First-principles data

Q: What does rSCAN give for WAs (Pnma, No. 62) (remark: doubtful: it includes the strain energy of another functional's geometry)?
A: The heat of formation is 0.01 eV atom⁻¹.

Task: estimate the PBEsol result for TaNbCrMoC₂ (P3m1, No. 156) (2 + 2 superlattice).
Answer: heat of formation -0.34 eV atom⁻¹

Task: estimate the PBEsol result for Ti₂AgAu (P2/m, No. 10) (2 + 2 superlattice).
Answer: heat of formation -0.20 eV atom⁻¹

Task: estimate the PBEsol result for La4Pd4CuAg (Pmma) (2 + 2 superlattice).
Answer: heat of formation -0.58 eV atom⁻¹

Q: What does r2SCAN-L give for ZrTiTe₂ (P-6m2, No. 187) (1 + 1 superlattice)?
A: The heat of formation is -0.80 eV atom⁻¹.

Q: What does rSCAN give for Cs₂HfF₄Br₂ (C2/m, No. 12) (remark: doubtful: it includes the strain energy of another functional's geometry)?
A: The heat of formation is -3.12 eV atom⁻¹.

Q: What does PBEsol give for CeCoGeH (P4/nmm)?
A: The heat of formation is -0.65 eV atom⁻¹.

Q: What does PBEsol give for Zr4Ni (I4/m)?
A: The heat of formation is -0.13 eV atom⁻¹.